Calculated properties

| crystal | case | method | remark | result |
|---|---|---|---|---|
| the reaction CNH* → CN* + H* on N-terminated ε-TaN(10-11) | - | r²SCAN+rVV10//rev-vdW-DF2 | the same calculation in rev-vdW-DF2 missed its lab check; a much lower path may exist | activation barrier from the adsorbed reactant 1.20 eV |
| gas-phase dissociative electron attachment e⁻ + PMe2(NEt2) → PMe2 + NEt2⁻ | - | r²SCAN-D4//ωB97X-D3(BJ) | not checked against measurements | thermochemical threshold energy at 0 K 1.96 eV |
| Ga2O3 (amorphous) | mean spectrum of 8 random O atoms, pristine, quenched model 3, 1 eV broadening, energies calibrated against the measured ZnO peak | r²SCAN with a full core hole | such values missed their lab check; a learned potential made the glass | onset of the O K-edge absorption (where the cross-section reaches 0.25 Mb) 532.76 eV; centroid of the O K-edge absorption (over 528 to 548 eV) 538.98 eV; peak energy of the O K-edge absorption (1st of 2 peaks) 534.6 eV; peak energy of the O K-edge absorption (2nd of 2 peaks) 537.7 eV |
| amorphous InGaZnO_x (In/Ga/Zn molar ratio 5/1/3) | O atom (bonded to 3 In and 1 Zn; 3.73 Å from the defect) at interstitial H (charge -1; as a hydroxyl; nearest metals Zn at 2.6 Å, In at 2.6 Å, Zn at 3.0 Å, In at 3.0 Å and In at 3.2 Å) | LAK on r²SCAN geometries | such values missed their lab check; a learned potential made the glass; it may ionize in a larger cell; metals trap two of the electrons, and in HSE06 such forms are almost never as stable as charge +1; includes a lasting rearrangement of the glass | quadrupole coupling C_Q of ¹⁷O 2.90 MHz |